First-principles data

formula  space group  system  method  remark  result
aqueous oxidation of the Si-Si bond of SiH3-SiH3 (a cluster model of silicon) by H2O2 with HCl  -  3 further explicit waters, etchant at 1 mol/L, its parts already together, an alternative to the lowest path found, one-step oxidation  ωB97M-V/SMD//B3LYP-D4  this method missed its lab check  effective activation Gibbs energy at 25 °C (maximum rise above the lowest preceding minimum, reactants included) 141.4 kJ/mol
the reaction HCOOH* → CHOH* + O* on Ru(0001) precovered with 1.9 chd per nm²  -  1.59 nm² cell, chd: 1,3-cyclohexadiene  harmonic transition-state theory on rev-vdW-DF2  this method missed its lab check on clean surfaces' barriers; an adsorbed state may be short-lived  log10 of the reverse rate coefficient in s⁻¹ per surface site at 300 °C, for unit coverages of the reacting species 1.2
alpha-quartz SiO$_{2}$  -  Al-N pair ($\mathrm{Al_{Si}}$–$\mathrm{N_{O}}$), in its lowest form at each charge  DD-r²SCAN  its two charges lie on unlike sites or axes; not checked against measurements  trap level E$_{t}$ − E$_{v}$ (+1/0) 2.75 eV
cubic SrTiO3 (Pm-3m) with Ta on 6.25% of the Ti sites (1.0×10²¹ cm⁻³)  -  periodic array of neutral dopants, at the undoped r2SCAN lattice, no spin-orbit coupling  TASK on r²SCAN geometries  not checked against measurements; forms that distort the whole host were lower  Fermi level relative to the conduction band minimum of the undoped host at the same electron concentration with a jellium background 0.140 eV
a Si dangling bond (backed by three O) near the interface of SiO2 on Si(111) (model 2)  -  1.2 Å into the amorphous SiO2 from interface 1, total charge 0, reaction: Si• + H2 → Si-H + H  RPBE  one path at one site in one model; the same calculation in HSE06 missed its lab check  forward activation energy 0.54 eV; back-reaction barrier, E$_{b}$,rev 0.05 eV; energy of the final state relative to the initial state 0.49 eV
alpha-Al$_{2}$O$_{3}$  -  Na-for-Al substitution, charge +1, spin 3/2, about C3 symmetry  r²SCAN on HSE06 geometries  the ground state is unsure  sum of Al atomic spin populations -0.04 electrons; sum of Na atomic spin populations 0.04 electrons; sum of O atomic spin populations 3.00 electrons
aqueous-phase attack of H2O on the oxide of SiGe (modeled by the Ge(OH)$_{3}$-OSiH$_{3}$ cluster) with rupture of the Ge–O bond  -  4 further explicit waters, in pure water, associative path  ωB97M-V/SMD//B3LYP-D4  this method missed its lab check  electronic energy of the reactant complex relative to the isolated reactants -55.1 kJ/mol; electronic energy of the first saddle point (Ge–O bond formation) measured from the separated reactants -36.3 kJ/mol; electronic energy of the first intermediate (adduct) relative to the separated reactants -47.3 kJ/mol; ΔE$_{elec}$ of transition state TS2 (2-fold H transfer) vs. separated reactants -21.0 kJ/mol; electronic energy of the second reaction intermediate (adduct) measured from the reactants at infinite separation -27.2 kJ/mol; E$_{elec}$(TS3, H transfer) − ΣE_elec(isolated reactants) -20.1 kJ/mol
interstitial Na in amorphous Ru$_{70}$Ta$_{30}$  -  relaxed from the largest voids, mean over sites  RPBE on r²SCAN geometries  the same calculation in r2SCAN missed its lab check; a learned potential made the glass; some hops end in hardly any well; a lower path may be missing; single hops understate the barrier to diffusion  lowest hopping barrier (single jump) 1.66 eV
rutile SnO2  P42/mnm  Co on Sn's site, charge -1, spin 2, about D2h symmetry, nucleus: Co with 6 O at 2.01 to 2.04 Å, part of the defect and with the most spin  DD-PBE0 on HSE06 geometries  -  Voronoi spin population of the atom 3.244 electrons
antipolar orthorhombic (Pbca) ZrO2 with Al on 12.5% of the cation sites and compensating vacancies on 3.12% of the O sites  -  clamped to the polar phase's (001) plane at +2% biaxial strain, in its own lowest orientation, one quasi-random Zr28Al4O62 cell  PBEsol  not checked against measurements  excess energy over the monoclinic thin film 97.7 meV per formula unit
an O dangling bond (backed by two Hf) with added H near the interface of amorphous HfO2 on monolayer WS2  -  1.4 Å into the amorphous HfO2 from interface 2  HSE06+D3(BJ)  one site in one model; a lower structure may be missing; not checked against measurements  binding energy (positive if bound) relative to interstitial H 5.6 Å into the amorphous HfO2 (Fermi level at the VBM of monolayer WS2) 0.84 eV; binding energy (positive if bound) relative to interstitial H 5.6 Å into the amorphous HfO2 (Fermi level at mid-gap of monolayer WS2) 0.84 eV; binding energy (positive if bound) relative to interstitial H 5.6 Å into the amorphous HfO2 (Fermi level at the CBM of monolayer WS2) 0.84 eV
amorphous InGaO_x (In/Ga = 2/1)  -  O atom (neighbours In at 2.07 Å (which has 5 O), In at 2.15 Å (6 O), In at 2.33 Å (7 O), In at 2.38 Å (7 O); 3.71 Å from the defect) at an O vacancy holding one H (charge 0; as H on metal; the missing O was bonded to 2 In and 2 Ga; nearest metals In at 1.8 Å, Ga at 2.1 Å, In at 2.5 Å, Ga at 2.9 Å and In at 3.0 Å)  HSE06 on r²SCAN geometries  not checked against measurements; a learned potential made the glass; it may ionize in a larger cell; this form is never the stable one in HSE06  ¹⁷O isotropic hyperfine coupling constant -26.0 MHz; principal value of A(¹⁷O) with the smallest magnitude -17.0 MHz; intermediate-magnitude principal value of the ¹⁷O hyperfine tensor -17.1 MHz; principal value of A(¹⁷O) with the largest magnitude -44.0 MHz